{"compound": "Br6 Cr1 Na3", "space_group": "P-31c", "system": "constrained to the Na3CrCl6 lattice", "method": "r2SCAN", "lowest zone-center optical phonon frequency (negative if imaginary) [cm^-1]": 10.38}
{"compound": "Au3 Cu1 Zr2", "space_group": "P4mm", "method": "MACE-MPA-0 (machine-learned potential)", "lowest zone-center optical phonon frequency (negative if imaginary) [cm^-1]": 60.60}
{"compound": "Cl4 Cu5 F1", "space_group": "I4/mmm", "method": "SevenNet-l3i5+D3(BJ) (machine-learned potential)", "lowest zone-center optical phonon frequency (negative if imaginary) [cm^-1]": -130.3}
{"compound": "Ga1 In1 N3 Y1", "space_group": "Imm2", "method": "PET-OMat-S (machine-learned potential)", "lowest zone-center optical phonon frequency (negative if imaginary) [cm^-1]": -193.2}
{"compound": "CuAgNi2Al2", "space_group": "Amm2", "method": "EAM (force field)", "remark": "doubtful: it relaxed to a cell whose proportions differ from the given one's by over 8%", "lowest zone-center optical phonon frequency (negative if imaginary) [cm^-1]": -80.01}
{"compound": "Cr2 Hf1 In1", "space_group": "P4/mmm", "method": "PBEsol", "remark": "not the ground state", "lowest zone-center optical phonon frequency (negative if imaginary) [cm^-1]": 111.7}
{"compound": "C4 O1 Zr5", "space_group": "R-3m", "method": "SevenNet-l3i5 (machine-learned potential)", "lowest zone-center optical phonon frequency (negative if imaginary) [cm^-1]": 71.43}
{"compound": "Cd3 Mg1 S10 Zn6", "space_group": "Pm", "method": "PET-MAD-S 1.6+D3(BJ) (machine-learned potential)", "lowest zone-center optical phonon frequency (negative if imaginary) [cm^-1]": 32.17}
{"compound": "Ba3 Hf1 O7 Sn1", "space_group": "I4mm", "method": "MACE-MPA-0 (machine-learned potential)", "lowest zone-center optical phonon frequency (negative if imaginary) [cm^-1]": 63.07}
{"compound": "Al1 Fe5 Ti6", "space_group": "Immm", "method": "SevenNet-0 (machine-learned potential)", "lowest zone-center optical phonon frequency (negative if imaginary) [cm^-1]": 79.39}
{"compound": "C24H22N2O4", "space_group": "P-1", "system": "pressure: 1.5 GPa", "method": "r²SCAN+D3(BJ)", "lowest zone-center optical phonon frequency (negative if imaginary) [cm^-1]": 40.79}
{"compound": "Mo1 Ti2 V3", "space_group": "R-3m", "method": "PBEsol", "lowest zone-center optical phonon frequency (negative if imaginary) [cm^-1]": 152.6}
{"compound": "Cs2ScI5", "space_group": "P4/mmm", "method": "PET-OMAD-S (machine-learned potential)", "lowest zone-center optical phonon frequency (negative if imaginary) [cm^-1]": 17.62}
{"compound": "Ga1 P5 Sc2 Y2", "space_group": "R-3m", "method": "PET-OMAD-S (machine-learned potential)", "lowest zone-center optical phonon frequency (negative if imaginary) [cm^-1]": 53.62}
{"compound": "Cr3 Ni1 Si4", "space_group": "R3", "method": "SevenNet-0 (machine-learned potential)", "lowest zone-center optical phonon frequency (negative if imaginary) [cm^-1]": 95.82}
{"compound": "Sr3PbSn2O9", "space_group": "P-3m1", "method": "MACE-MPA-0 (machine-learned potential)", "lowest zone-center optical phonon frequency (negative if imaginary) [cm^-1]": -151.2}
{"compound": "Au3 Cu3 In5 Pd1", "space_group": "P3m1", "method": "PET-OMat-S (machine-learned potential)", "lowest zone-center optical phonon frequency (negative if imaginary) [cm^-1]": -26.13}
{"compound": "As1 In2 Li1 S2", "space_group": "I-4m2", "method": "PBEsol", "lowest zone-center optical phonon frequency (negative if imaginary) [cm^-1]": 51.15}
{"compound": "Fe1 Ga1 Pt2", "space_group": "P4/mmm", "method": "PET-OMat-S (machine-learned potential)", "lowest zone-center optical phonon frequency (negative if imaginary) [cm^-1]": 49.90}
{"compound": "S4 W1 Zn1", "space_group": "P2/c", "method": "PBEsol", "lowest zone-center optical phonon frequency (negative if imaginary) [cm^-1]": 30.69}
{"compound": "Al5 Ga1 Ge4 Rh2 Y6", "space_group": "Amm2", "method": "SevenNet-l3i5 (machine-learned potential)", "lowest zone-center optical phonon frequency (negative if imaginary) [cm^-1]": 90.41}
{"compound": "Ga5P2AsSb2", "space_group": "R3m", "method": "PET-MAD-S 1.6 (machine-learned potential)", "lowest zone-center optical phonon frequency (negative if imaginary) [cm^-1]": 24.19}
{"compound": "Ge1 Hf1 Ir1 Li1", "space_group": "F-43m", "method": "MACE-MPA-0 (machine-learned potential)", "lowest zone-center optical phonon frequency (negative if imaginary) [cm^-1]": 144.3}
{"compound": "Nb2TaC2", "space_group": "C2/c", "method": "HSE06", "lowest zone-center optical phonon frequency (negative if imaginary) [cm^-1]": 147.7}